First-principles data

| compound | symmetry | theory | remark | energy of formation [eV/atom] |
|---|---|---|---|---|
| Hf2NbIn | P4/mmm | MACE-MPA-0 (machine-learned potential) | - | -0.1 |
| Hf2BSe | P63/mmc | SCAN | doubtful: it includes the strain energy of another functional's geometry | -1.1 |
| BaSr2Pb3S6 | C2/m | r2SCAN | - | -1.6 |
| Nb5MoSn2 | P-4m2 | r²SCAN+SOC | - | -0.2 |
| MgZrPd2 | Fm-3m | PBEsol | - | -0.7 |
| Ba2AlNbO6 (barium aluminum niobate) | Fm-3m | r2SCAN | - | -3.2 |
| Ni2AuSn | Cmcm | HSE06 | doubtful: it includes the strain energy of another functional's geometry | -0.1 |
| LaInGe | P3m1 | r2SCAN | - | -0.7 |